Calculated properties

Br in place of one N atom 4.8 Å below the N-terminated ε-TaN(10-11) surface by r2SCAN+rVV10 on rescaled rev-vdW-DF2 geometries (remark: the same calculation in rev-vdW-DF2 missed its lab check on pure metals) => substitution energy (Br taken from gaseous HBr minus ½ H2, N returned to gaseous NH3 minus 3/2 H2) 7.88 eV